wurtzite AlN (P63mc), O on N's site next to S on N's site, charge +1, spin 1/2, about C1 symmetry, nucleus: Al with 4 N at 1.88 to 1.91 Å, 3.25 Å from the atom with the most spin by r2SCAN on HSE06 geometries (remark: this charge is never the stable one; the isotropic part lacks core polarization) → a_iso(²⁷Al) 30.9 MHz, ²⁷Al dipolar hyperfine coupling b (A_∥ = a_iso + 2b) 1.54 MHz